* ordered Mg0.5Cd0.5O (No. 8), V_Cd defect, Wyckoff position 2a (0.51, 0, 0.51): r2SCAN with HSE06 band edges zero-phonon line for electron capture in charge state -1 0.41 eV, lattice relaxation energy for electron capture by the -1 charge state 0.66 eV, avg. phonon energy (e⁻ capture at q = -1) 53 meV, Huang–Rhys factor S (lower bound, electron capture, q = -1) 12.5, classical NMP barrier (e⁻ capture, initial charge state -1) 0.02 eV